At the HSE06 ΔSCF on r²SCAN+rVV10 geometries level, a surface Ti atom (bonded to 5 O, and to S of the adsorbate; 1.0 Å below the adsorbate-free surface's top heavy atom) beside the adsorbed product of the step H2S → SH* + H* (H2S dissociates at a bond to H) on bare rutile TiO2(110) (coverage 0.87 per nm²) (remark: its lab check passed, but had no case like this; its calibration, in a metal, may not carry over; the product may have lower forms; less sure for a transition metal in a compound) shows a core-level Ti 2p3/2 binding energy (from the vacuum level of the adsorbate-free surface, calibrated to one measured line) of 463.85 eV. At the PBEsol on HSE06 geometries level, rhodium on the gallium site in wurtzite gallium nitride (charge +1, spin 1/2, about C1 symmetry, nucleus: N with 3 Ga at 1.94 to 1.99 Å and 1 Rh at 1.98 Å, 1.98 Å from the atom with the most spin) shows an isotropic ¹⁴N hyperfine coupling a of 14.4 MHz, an axial ¹⁴N hyperfine coupling b (A∥ = a + 2b) of 6.54 MHz, a quadrupole coupling eQVzz/h of ¹⁴N of 1.26 MHz and a net spin on the atom (in its Voronoi cell) of 0.127 electrons. According to r²SCAN, Zr diffusion along the (11-21)[1-100] symmetric tilt grain boundary in hcp Ru (remark: this method missed its lab check) has an activation energy including any defect formation (along [1-100]) of 3.19 eV, an activation energy including any defect formation (along [11-2-6]) of 3.20 eV, an activation energy in the easiest direction minus the bulk's of -1.56 eV and an activation energy in the easiest direction minus the bulk's, plus the segregation energy of -2.10 eV. At the HISS level, a substitutional fluorine impurity (F_O) in amorphous In-Ga-Zn-O of composition In:Ga:Zn = 2:3:1 (at an O site originally bonded to Ga at 1.86 Å, Ga at 1.87 Å, In at 2.30 Å) (remark: a learned potential made the glass; not checked against measurements; one site in one model; one of its charges may have a lower form; includes a lasting rearrangement of the glass) shows a transition level below conduction band (+1/-1) of -0.30 eV. At the harmonic transition-state theory on optB88-vdW//rev-vdW-DF2 level, the reaction Ir(MeCp)(chd)* + O* → Ir(MeCp)* + cyclo[CH(O)CHCH2CH2CHCH]* on Ir(211) (chd: 1,3-cyclohexadiene) (remark: the same calculation in rev-vdW-DF2 missed its lab check on barriers; an adsorbate's ring lies on the surface, and has nearly left its metal; a much lower path may exist; only an estimate, as no saddle converged) shows a log10 of the forward rate constant in s⁻¹ (200 °C, per site at unit coverages) of -16.3, a log10 of the forward rate constant in s⁻¹ (300 °C, per site at unit coverages) of -11.1 and a log10 of the forward rate constant in s⁻¹ (400 °C, per site at unit coverages) of -7.5. At the PBEsol on HSE06 geometries level, sulfur on the oxygen site adjacent to hafnium on the silicon site in quartz (silica) (space group P3221, no. 154) (charge -1, spin 1/2, about C1 symmetry, nucleus: Si with 4 O at 1.60 to 1.62 Å, 4.89 Å from the atom with the most spin) (remark: this charge is never the stable one) shows a net spin on the atom (in its Voronoi cell) of 0.010 electrons. According to r²SCAN, a Ga atom (bonded to 4 O; 3.25 Å from the defect) at an O vacancy with two H 3.4 and 5.8 Å away (charge +2; as one H on metal and a hydroxyl; the missing O was bonded to 2 Ga and 1 Zn; the metals nearest to the vacant site are Ga at 1.7 Å, Ga at 2.0 Å, Zn at 2.2 Å, Ga at 3.3 Å and Zn at 3.4 Å) in amorphous Ga-Zn oxide (Ga:Zn = 2:1) (remark: such values missed their lab check; a learned potential made the glass; includes a lasting rearrangement of the glass) has a quadrupole coupling C_Q of ⁷¹Ga of 4.8 MHz and a field-gradient asymmetry η of 0.31. At the r²SCAN+rVV10 level, the reaction S-S + HBr → S-Br + H-S of one molecule with one S-S bond in amorphous GeS2 (at one 2.05 Å bond picked for a low transition state, with the attacked S bonded to 1 S and 1 Ge, and the leaving S to 1 S and 1 Ge at an angle of 101° to the bond) (remark: this method missed its lab check on reaction energies; a learned potential made the glass) shows a reaction energy (from the free gas and the empty glass, negative if favourable) of -0.25 eV.